DFT (r2SCAN) run on RhScAs in P-62m, hexagonal, (10-10) facet, top layer Sc, then As finished: surface energy σ = 1.65 J m⁻²
DFT (r2SCAN) run on ZnGd2O4 in C2/m, monoclinic, (311) facet, top layer Gd2ZnO, then 3 O finished: surface energy σ = 0.93 J m⁻²
DFT (r2SCAN) run on orthorhombic NbSrO3, (001) facet, top layer 2 O, then O finished: surface energy σ = 1.44 J m⁻²
DFT (r2SCAN) run on Al3PdLa3Ge2 in P-62m, hexagonal, (10-10) facet, top layer La, then Ge finished: surface energy σ = 0.92 J m⁻²
DFT (r2SCAN) run on Mo3Dy2Si4 in P21/c, monoclinic, (100) facet, top layer Si, then Dy finished: surface energy σ = 1.67 J m⁻²
DFT (r2SCAN) run on Ca2Rh3O8 in C2/m, (100) surface, ending in Ca over 4 O finished: surface energy σ = 0.90 J m⁻²
r2SCAN+rVV10 run on C8H8Br2CoN2S2 in C2/c, monoclinic, (11-1) facet, top layer H, then H and C finished: surface energy σ = 0.12 J m⁻²
DFT (r2SCAN) run on bcc elemental rubidium, (211) facet, top layer Rb, then Rb finished: surface energy σ = 0.11 J m⁻²
r2SCAN+U run on CoB2S4O16 in P21/c, monoclinic, (10-2) facet, top layer a half-occupied layer of O, then a half-occupied layer of O and S finished: surface energy σ = 0.20 J m⁻²
DFT (r2SCAN) run on antifluorite magnesium methanide, (331) facet, top layer Mg, then C finished: surface energy σ = 1.29 J m⁻²
DFT (r2SCAN) run on hexagonal InGaO3 in P63/mmc, (10-10) surface, ending in GaO2 over In2O2 finished: surface energy σ = 1.20 J m⁻²
DFT (r2SCAN) run on Al2Cs2As2O7 in Imm2, orthorhombic, (010) facet, top layer a half-occupied layer of Cs2O, then AlO finished: surface energy σ = 0.81 J m⁻²
DFT (r2SCAN) run on B2 GaRh in Pm-3m, cubic, (111) facet, top layer a half-occupied layer of Rh, then Ga finished: surface energy σ = 1.59 J m⁻²
DFT (r2SCAN) run on Nb2ZrC2 in Immm, orthorhombic, (001) facet, top layer a half-occupied layer of Zr, then C finished: surface energy σ = 2.72 J m⁻²
DFT (r2SCAN) run on PtNd in Pnma, orthorhombic, (210) facet, top layer Pt, then Nd finished: surface energy σ = 1.02 J m⁻²
DFT (r2SCAN) run on Sr(N3)2 (strontium diazide) in Fddd, orthorhombic, (001) facet, top layer a half-occupied layer of N, then Sr finished: surface energy σ = 0.37 J m⁻²
DFT (r2SCAN) run on YbCeS3 in Cmcm, orthorhombic, (011) facet, top layer S, then S, S and Ce2Yb2 finished: surface energy σ = 0.57 J m⁻²
DFT (r2SCAN) run on monoclinic dysprosium(III) oxide in C2/m, monoclinic, (20-1) facet, top layer O, then O and 2 Dy finished: surface energy σ = 0.96 J m⁻²
DFT (r2SCAN) run on Zr2Se in Pnnm, orthorhombic, (100) facet, top layer Se, then Zr finished: surface energy σ = 1.17 J m⁻²
DFT (r2SCAN) run on Mo2SbS2 in P21/m, monoclinic, (10-1) facet, top layer Sb, then S finished: surface energy σ = 0.42 J m⁻²
DFT (r2SCAN) run on RuTiSi in Pnma, orthorhombic, (100) facet, top layer Ti, then Ru finished: surface energy σ = 2.51 J m⁻²
DFT (r2SCAN) run on CuAl in P21/m, (110) surface, ending in Al over Al and 2 Cu finished: surface energy σ = 1.18 J m⁻²
DFT (r2SCAN) run on In5La3 in Cmcm, orthorhombic, (110) facet, top layer In, then In and 2 La finished: surface energy σ = 0.88 J m⁻²
DFT (r2SCAN) run on In3SeS3 in I-43m, cubic, (100) facet, top layer In3SeS2, then S finished: surface energy σ = 0.23 J m⁻²
DFT (r2SCAN) run on Nb2Zr2C3 in C2/m, monoclinic, (100) facet, top layer a half-occupied layer of C, then Zr finished: surface energy σ = 2.94 J m⁻²
DFT (r2SCAN) run on GaIn2Sc3 in P4/mmm, tetragonal, (110) facet, top layer GaIn2Sc3, then GaIn2Sc3 finished: surface energy σ = 1.10 J m⁻²
r2SCAN+rVV10 run on tetragonal Pb2CsCl5 in I4/mcm, tetragonal, (101) facet, top layer a half-occupied layer of Cl, then Cl and Pb finished: surface energy σ = 0.28 J m⁻²
DFT (r2SCAN) run on BaPd4B in Pnma, (001) surface, ending in Pd over Ba finished: surface energy σ = 0.99 J m⁻²
DFT (r2SCAN) run on WNbB3 in Cmcm, orthorhombic, (110) facet, top layer Nb, then W finished: surface energy σ = 3.40 J m⁻²
r2SCAN+rVV10 run on K4OBr2 in I4/mmm, tetragonal, (001) facet, top layer K, then Br finished: surface energy σ = 0.17 J m⁻²
DFT (r2SCAN) run on Ti6SiN4 in Cmcm, orthorhombic, (130) facet, top layer a half-occupied layer of Si, then Ti finished: surface energy σ = 1.56 J m⁻²
DFT (r2SCAN) run on Ga2Co3Fe in P4/mmm, tetragonal, (100) facet, top layer a half-occupied layer of FeGa2, then 3 Co finished: surface energy σ = 2.51 J m⁻²